Simulation summary

[PET-OMat-S (machine-learned potential)] GaAlPBi (P1): enthalpy of formation = -0.11 eV/atom
[DFT (PBEsol)] rock salt ScP: average DOS within approximately ±0.2 eV of the Fermi level = 0.132 states/eV per atom
[DFT (PBE)] Na2TaNbO6 (P4mm): ρ = 5.448 g/cm3, mean nearest-neighbour distance = 2.068 Å, unit cell dimension a = 3.959 Å, unit-cell parameter c = 8.087 Å, ⟨dNN⟩ (Na site, 12-fold coordination) = 2.830 Å
[optB88-vdW] CoPtNi2Si4 (Pm), uniaxially strained by -2% along [001]: calculated energy gap = 0.00 eV